Computed values

Within DFT-r2SCAN, Hf2W3N6 (P63/mcm) is found to have a V/N of 11.1 Å³/atom.
Within DFT-r2SCAN, the Sc-Mg-Co compound Sc<sub>2</sub>MgCo<sub>2</sub> (P4/mbm) is found to have a V/N of 17.4 Å³/atom.
Li<sub>2</sub>CaMg<sub>2</sub>ON<sub>2</sub> (R-3m) was studied in r2SCAN+rVV10, where its net magnetic moment μ equals 0.00 μ_B/atom.
cobalt gallium antimonide (Co<sub>9</sub>Ga<sub>8</sub>Sb<sub>2</sub>) (P-1) was studied in DFT-r2SCAN, where its V/N equals 12.9 Å³/atom.
Within DFT-HSE06, KVN2 (C2/c) is found to have a computed direct gap E<sub>g</sub>^dir of 2.27 eV.
Within DFT-r2SCAN, calcium palladium silicide (CaPd<sub>2</sub>Si<sub>2</sub>) (I4/mmm) is found to have a V/N of 17.4 Å³/atom.
Within r2SCAN+rVV10, Na<sub>2</sub>ZnSiTe<sub>4</sub> (I-4) is found to have a calculated density of 4.23 g cm⁻³ and an energy of cohesion of 2.93 eV per atom.
Bi<sub>2</sub>SeS<sub>2</sub> (Pnma) was studied in r2SCAN+rVV10, where its bulk modulus K equals 36 GPa.
strontium cerium oxide (Sr<sub>6</sub>Ce<sub>2</sub>O<sub>9</sub>) (Cmcm) (gap: HSE06, wavelength: 589, thickness: 500) was studied in an independent-particle absorption spectrum (r2SCAN, shifted to HSE06's gap), where its computed optical absorption edge minus bandgap equals 0.23 eV, its refractive index at 589 nm equals 1.90 and its birefringence value (Δn) at λ = 589 nm equals 0.018.
A (110) slab of silver vanadium oxide (Ag<sub>3</sub>VO<sub>4</sub>) (P-43n) was studied in DFT-r2SCAN, where its VBM depth below vacuum equals 5.61 eV.
As measured, Cu2ZnSiSe4 (orthorhombic wurtz-stannite, Pmn21) has a density of 5.22 g/cm³ (observed). As measured, Cu2ZnSiSe4 (wurtz-stannite, Pmn21) has a smallest direct gap of 2.35 eV (300 K) and a band gap of 2.2 eV (300 K, indirect). Cu<sub>2</sub>ZnSiSe<sub>4</sub> (Pna2<sub>1</sub>) was studied in DFT-HSE06, where its computed direct gap E<sub>g</sub>^dir equals 2.01 eV, its computed E<sub>g</sub>^SOC equals 1.95 eV, its calculated density equals 5.17 g cm⁻³ and its energy relative to competing phases equals -18 meV atom⁻¹.
Within DFT-HSE06, Ag2BiF5 (Pnma) is found to have a V/N of 15.7 Å³/atom.
Within DFT-r2SCAN, a (010)-oriented NaSi<sub>6</sub>N<sub>4</sub> surface (Cc) is found to have a VBM depth below vacuum of 5.20 eV.
Within a fit to the RPA's screening (on r2SCAN's bands), aluminum phosphide (AlP) (Pbca) is found to have an inverse range of the dielectric screening of 1.19 Å⁻¹.
barium hafnium nitride (BaHf<sub>6</sub>N<sub>9</sub>) (P-31m) was studied in DFT-r2SCAN, where its net magnetic moment μ equals 0.00 μ_B/atom.
Within rev-vdW-DF2, lead zirconium selenide (Pb<sub>6</sub>Zr<sub>5</sub>Se<sub>16</sub>) (C2/m) is found to have a net magnetic moment μ of 0.00 μ_B/atom.